DFT results

Formula; Case; Functional; Remark; Result
amorphous phase of In-Ga-Zn-O with 3:1:2 cation stoichiometry; "O atom (bonded to 1 In, 1 Ga and 1 Zn; 3.95 Å from the defect) at an O vacancy (charge 0; the missing O was bonded to 3 In and 1 Zn; nearest metals Zn at 1.5 Å, In at 2.0 Å, In at 2.4 Å, In at 2.7 Å and In at 3.4 Å)"; DFT (r2SCAN); "such values missed their lab check; a learned potential made the glass; includes a lasting rearrangement of the glass"; "quadrupole coupling C_Q of ¹⁷O -4.78 MHz; field-gradient asymmetry η 0.79"
amorphous InGaZnO4 (a-InGaZnO4); "O atom (bonded to 3 Ga; 3.83 Å from the defect) at an O vacancy (charge +2; the missing O was bonded to 1 In and 2 Ga; nearest metals Ga at 1.9 Å, Ga at 2.2 Å, In at 2.3 Å, Zn at 2.8 Å and Zn at 2.9 Å)"; HSE06 on r²SCAN geometries; "such values missed their lab check; a learned potential made the glass"; quadrupole coupling C_Q of ¹⁷O 5.14 MHz
amorphous In-Ga-Zn oxide (In:Ga:Zn = 1:1:4); "O atom (neighbours Zn at 1.98 Å (which has 3 O), Zn at 1.98 Å (4 O), In at 2.09 Å (5 O), In at 2.18 Å (6 O); 2.69 Å from the defect) at an O vacancy holding two H (charge 0; as two H on metals; the missing O was bonded to 1 In and 3 Zn; nearest metals Zn at 1.9 Å, Zn at 2.1 Å, Zn at 2.3 Å, In at 2.6 Å and Zn at 3.1 Å)"; DFT (r2SCAN); "such values missed their lab check; a learned potential made the glass"; "quadrupole coupling C_Q of ¹⁷O 1.99 MHz; field-gradient asymmetry η 0.79"
amorphous phase of In-Ga-Zn-O with 10:1:1 cation stoichiometry; O atom (bonded to 3 In at 2.03 to 2.14 Å), quenched structure 3, no defects; DFT (r2SCAN); "such values missed their lab check; a learned potential made the glass"; "quadrupole coupling C_Q of ¹⁷O 3.70 MHz; field-gradient asymmetry η 0.88"
amorphous Ga-Zn mixed oxide with a molar Ga-to-Zn ratio of 1:1; "O atom (bonded to 2 Ga and 1 Zn; 3.26 Å from the defect) at an O vacancy (charge 0; the missing O was bonded to 3 Ga; nearest metals Ga at 1.5 Å, Ga at 1.7 Å, Ga at 2.7 Å, Zn at 3.1 Å and Zn at 3.2 Å)"; LAK on r²SCAN geometries; "such values missed their lab check; a learned potential made the glass"; quadrupole coupling C_Q of ¹⁷O 4.93 MHz
amorphous phase of In-Ga-Zn-O with 4:1:1 cation stoichiometry; "O atom (bonded to 2 In and 1 Ga; to 3 In and 1 Ga without the defect; 2.72 Å from the defect) at an O vacancy holding one H (charge +1; as H on metal; the missing O was bonded to 1 In and 2 Ga; nearest metals Ga at 1.8 Å, In at 2.3 Å, Ga at 2.7 Å, In at 3.6 Å and In at 3.6 Å)"; DFT (r2SCAN); "such values missed their lab check; a learned potential made the glass; the sign means little, as η is near 1"; "quadrupole coupling C_Q of ¹⁷O -3.37 MHz; field-gradient asymmetry η 0.98"
amorphous In-Ga-Zn oxide (In:Ga:Zn = 4:2:3); "O atom (bonded to 2 Ga and 1 Zn; 2.84 Å from the defect) at interstitial H (charge +1; as a hydroxyl; nearest metals Zn at 2.4 Å, In at 2.5 Å, Zn at 2.6 Å, In at 2.7 Å and Ga at 3.0 Å)"; LAK on r²SCAN geometries; "such values missed their lab check; a learned potential made the glass"; quadrupole coupling C_Q of ¹⁷O 4.91 MHz
amorphous In-Ga mixed oxide with a molar In-to-Ga ratio of 1:5; "O atom (bonded to 4 Ga; to 3 Ga without the defect; 3.39 Å from the defect) at an O vacancy holding one H (charge +1; as H on metal; the missing O was bonded to 3 Ga; nearest metals Ga at 2.0 Å, Ga at 2.2 Å, Ga at 2.7 Å, Ga at 3.0 Å and Ga at 3.3 Å)"; HSE06 on r²SCAN geometries; "such values missed their lab check; a learned potential made the glass; includes a lasting rearrangement of the glass; the sign means little, as η is near 1"; quadrupole coupling C_Q of ¹⁷O 3.03 MHz
amorphous phase of In-Ga-Zn-O with 1:1:2 cation stoichiometry; O atom (bonded to 1 In and 3 Zn at 1.92 to 2.19 Å), quenched structure 3, no defects; DFT (r2SCAN); "such values missed their lab check; a learned potential made the glass"; "quadrupole coupling C_Q of ¹⁷O 1.22 MHz; field-gradient asymmetry η 0.64"
amorphous In-Ga-Zn oxide (In:Ga:Zn = 2:1:1); "O atom (bonded to 1 In, 1 Ga and 2 Zn; to 1 In, 1 Ga and 1 Zn without the defect; 2.70 Å from the defect) at an O vacancy holding two H (charge 0; as two H on metals; the missing O was bonded to 3 In and 1 Zn; nearest metals In at 2.0 Å, In at 2.2 Å, In at 2.3 Å, Zn at 3.1 Å and Ga at 3.6 Å)"; LAK on r²SCAN geometries; "such values missed their lab check; a learned potential made the glass; the sign means little, as η is near 1"; quadrupole coupling C_Q of ¹⁷O -2.45 MHz
amorphous In-Zn mixed oxide with a molar In-to-Zn ratio of 1:1; "O atom (bonded to 3 In and 1 Zn; to 2 In and 1 Zn without the defect; 3.67 Å from the defect) at an O vacancy holding two H (charge +2; as one H on metal and a hydroxyl; the missing O was bonded to 4 In; nearest metals In at 2.0 Å, In at 2.1 Å, In at 2.4 Å, In at 2.6 Å and In at 3.5 Å)"; DFT (r2SCAN); "such values missed their lab check; a learned potential made the glass"; "quadrupole coupling C_Q of ¹⁷O 2.67 MHz; field-gradient asymmetry η 0.23"
amorphous phase of In-Ga-Zn-O with 2:2:1 cation stoichiometry; "O atom (bonded to 2 In and 1 Ga; 3.38 Å from the defect) at interstitial H (charge -1; as H on metal; nearest metals In at 1.8 Å, Ga at 2.7 Å, In at 2.9 Å, Ga at 3.3 Å and Ga at 3.7 Å)"; DFT (r2SCAN); "such values missed their lab check; a learned potential made the glass; usually not the lowest form at this charge; includes a lasting rearrangement of the glass"; "quadrupole coupling C_Q of ¹⁷O 6.34 MHz; field-gradient asymmetry η 0.59"